First-principles data

DFT-LDA run on titanium copper silver sulfide Ti3Cu2AgS8 (R-3m, rhombohedral) finished: E_f = -1.0 eV per atom
r2SCAN meta-GGA run on Cs2AgPbBr3Cl3 (Fmm2, orthorhombic) finished: E_f = -1.5 eV per atom
HSE06 hybrid DFT run on ordered Si1.5Ge0.5C (Cm, monoclinic) (remark: doubtful: it includes the strain energy of another functional's geometry) finished: E_f = 0.3 eV per atom
rev-vdW-DF2 run on Ti8In2C3N3 (P-3m1, trigonal) (remark: doubtful: it includes the strain energy of another functional's geometry) finished: E_f = -1.2 eV per atom
MACE-MPA-0+D3(BJ) (machine-learned potential) run on InSiTe3 (C2/m, monoclinic) finished: E_f = -0.2 eV per atom
DFT-LDA run on strontium calcium telluride SrCa2Te3 (Immm, orthorhombic) (remark: doubtful: it includes the strain energy of another functional's geometry) finished: E_f = -1.7 eV per atom
HSE06 hybrid DFT run on vanadium copper nickel phosphide V18CuNi2P3 (P3, trigonal) (remark: doubtful: it includes the strain energy of another functional's geometry) finished: E_f = -0.4 eV per atom
vdW-DF2 run on Ru-Sn-Pb compound RuSn3Pb5 (Amm2, orthorhombic) finished: E_f = 0.1 eV per atom
SCAN+rVV10 run on RbZn2BO3Cl2 (R32, rhombohedral) (remark: doubtful: it includes the strain energy of another functional's geometry) finished: E_f = -2.1 eV per atom
r2SCAN meta-GGA run on CrGaSe3 (P21/m) (remark: doubtful: it includes the strain energy of another functional's geometry) finished: E_f = -0.7 eV per atom
DFT (PBEsol) run on Rb6Tl3As2P (C2, monoclinic) finished: E_f = -0.2 eV per atom
r2SCAN meta-GGA run on SrCa8Bi6 (R-3) (remark: doubtful: it includes the strain energy of another functional's geometry) finished: E_f = -1.0 eV per atom